Calculated properties

| compound | case | method | remark | result |
|---|---|---|---|---|
| gas-phase reaction Zn(OMe)2 → ZnH(OMe) + HCHO | - | CCSD(T)//PBE0-D3(BJ) | not checked against measurements | enthalpy of reaction at 298 K 101.2 kJ/mol |
| thermal ALD of Rh on Rh(211) from Rh(CH2CHCH2)3, then O3, then H2 | doses: 10 Pa for 2 s then 100 Pa for 10 s then 100 Pa for 10 s, with 5 s purges | a mean-field microkinetic model on RPBE//rev-vdW-DF2 (worse than guessing on published processes) | this model missed its lab check; every site acts as a step edge in the model; the precursor already loosens a ligand as it lands; the model has no sink for the precursor's carbon, so any that stays limits growth; no sign that the precursor is stable; near this end, the outcome rests on a by-product's vapour pressure, which is very unsure; near this end, etching may be this functional's error | top of the ALD temperature window over a 50 to 400 °C sweep 375 °C |